TiMoCN (I-4m2) was studied in HSE06 (remark: doubtful: it includes the strain energy of another functional's geometry), where its formation energy equals -0.71 eV per atom.
Within PET-OMat-S (machine-learned potential), In5Ir4Mg3 (#215) is found to have a formation energy of -0.20 eV per atom.
Within r2SCAN, AsCsMg2NaP (#44) is found to have a formation energy of -0.76 eV per atom.
Within HSE06, CsI6LuRb2 (#146) (remark: doubtful: it includes the strain energy of another functional's geometry) is found to have a formation energy of -1.69 eV per atom.